First-principles data

We ran HSE06 on Ir$_{3}$Co (I4/mmm, no. 139) (lattice fixed to that of CoPt$_{3}$) and found that its DOS within ~0.2 eV of E$_{F}$ is 0.557 states/eV per atom, its spin polarization P close to the Fermi level is -16.54 % and its largest atomic spin magnetic moment is 2.412 Bohr magnetons. When La1 Li1 Se2 (R3̄m, rhombohedral) is calculated with r²SCAN, the ΔE$_{f}$ is -1.97 eV atom⁻¹. When Ta$_{2}$Se$_{3}$ (P2$_{1}$/m, no. 11) (under biaxial strain of -1.5% in the (001) plane) is calculated with r²SCAN, the mean atomic volume is 19.9 A^3/atom. We ran PET-OMat-S (machine-learned potential) on V$_{3}$C (Pnma, no. 62) and found that its compression modulus is 195 GPa. We ran PET-OMat-S (machine-learned potential) on BiInAgNi$_{3}$ (P-6m2, no. 187) (remark: without LO-TO splitting) and found that its highest-frequency Γ mode without LO–TO splitting is 189 1/cm. When Pd$_{5}$Co (Cmmm, no. 65) (pressurized to 5 GPa) is calculated with BLYP, the net magnetic moment μ is 0.59 μB/atom. We ran PBEsol on Ga$_{3}$NbMn$_{4}$ (I4/mmm, no. 139) and found that its ΔE$_{f}$ is -0.17 eV atom⁻¹. We ran HSE06 on Hg$_{2}$SnSTe$_{2}$ (P-3m1, no. 164) (remark: doubtful: it includes the strain energy of another functional's geometry) and found that its ΔE$_{f}$ is -0.09 eV atom⁻¹. We ran PBEsol+DMFT on MoHfSr$_{2}$O$_{6}$ (Fm-3m, no. 225) and found that its max. long-lived d moment (PM state) is 1.553 Bohr magnetons, its largest instantaneous d-electron local moment is 2.061 Bohr magnetons and its quasiparticle mass enhancement 1/Z is 3.328. When Y4IrS3 (Cmmm) is calculated with SevenNet-0 (machine-learned potential), the shear modulus (VRH average) is 30.60 GPa, the Hill-averaged Young's modulus is 80.74 GPa, the Voigt-Reuss-Hill Poisson ratio ν$_{VRH}$ is 0.320, the polycrystalline longitudinal sound velocity is 4.379 km s⁻¹, the polycrystalline transverse sound velocity is 2.255 km s⁻¹ and the Debye temperature derived from elastic moduli is 267.4 K. When PbLi$_{2}$GeSe$_{4}$ (I-42m, no. 121) is calculated with r²SCAN, the ΔE$_{f}$ is -0.85 eV atom⁻¹. When ordered InP$_{0.4}$Sb$_{0.6}$ (Imm2, no. 44) is calculated with PBEsol, the mean atomic volume is 30.4 A^3/atom. We ran PBEsol on SnAuAgO$_{2}$ (C2/c, no. 15) and found that its polycrystalline transverse sound velocity is 1.387 km s⁻¹ and its Debye temperature derived from elastic moduli is 184.0 K. We ran PBEsol+D3(BJ) on GaSe (I4/mmm) and found that its DOS within ~0.2 eV of E$_{F}$ is 0.221 states/eV per atom and its mean Fermi speed is 4.897 10⁵ m/s. We ran HSE06 on Zr$_{2}$La$_{2}$O$_{7}$ pyrochlore (under biaxial strain of -2% in the (001) plane) and found that its calculated energy band gap is 5.56 eV. We ran r²SCAN on W$_{2}$S$_{3}$ (P2$_{1}$/m, no. 11) (under biaxial strain of +0.5% in the (001) plane) and found that its DOS within ~0.2 eV of E$_{F}$ is 0.305 states/eV per atom, its strain energy is 0.528 meV/atom and its half-trace of the in-plane stress tensor (compression negative) is 1.170 GPa. When Ti$_{2}$LaBaN$_{5}$ (P4/mmm, no. 123) (+1% axial strain in the [001] direction) is calculated with PBEsol, the DOS within ~0.2 eV of E$_{F}$ is 0.602 states/eV per atom, the strain energy is 0.602 meV/atom and the uniaxial stress (+ tensile, − compressive) is 1.810 GPa. When delta-Pd2Al3 (P-3m1) (+1.12% shear strain between [0001] and [11-20]) is calculated with r²SCAN, the DOS within ~0.2 eV of E$_{F}$ is 0.212 states/eV per atom, the strain energy is 0.435 meV/atom and the shear stress is 0.785 GPa. We ran HSE06 on Mn$_{2}$Mg$_{2}$S$_{3}$Se (R3m, no. 160) (remark: not the ground state) and found that its calculated energy band gap is 2.24 eV. When SnTa$_{2}$S$_{6}$ (P1, no. 1) (ordered, space group Cm) is calculated with r²SCAN+D3(BJ) (remark: doubtful), the DOS within ~0.4 eV of E$_{F}$ is 0.270 states/eV per atom and the energy relative to the ordered C2/m structure is -0.030 meV/atom. We ran r²SCAN+D3(BJ) on C$_{4}$H$_{5}$N$_{2}$O$_{3}$P (P2$_{1}$/c, no. 14) (pressurized to 2 GPa) and found that its lattice parameter along the a axis is 7.458 angstrom, its unit cell dimension b is 10.88 angstrom, its lattice constant c is 6.738 angstrom, its mass per unit volume is 1.946 g cm⁻³, its mean nearest-neighbour distance is 1.188 angstrom and its shortest N nearest-neighbour distance is 1.105 angstrom. When Mg$_{6}$YLu (P4/mmm, no. 123) (lattice fixed to that of LuYIn$_{6}$) is calculated with LAK (remark: doubtful), the DOS within ~0.2 eV of E$_{F}$ is 0.728 states/eV per atom. We ran rev-vdW-DF2 on Ti$_{4}$S$_{3}$SeTe$_{4}$ (P3m1, no. 156) (lattice fixed to that of Mo$_{4}$S$_{3}$SeTe$_{4}$) (remark: doubtful) and found that its DOS within ~0.4 eV of E$_{F}$ is 0.858 states/eV per atom. We ran LAK on TaCrSr$_{2}$O$_{6}$ (P4/mbm, no. 127) (remark: not the ground state; doubtful: it includes the strain energy of another functional's geometry) and found that its energy relative to the ordered I4/m structure is 33.07 meV/atom.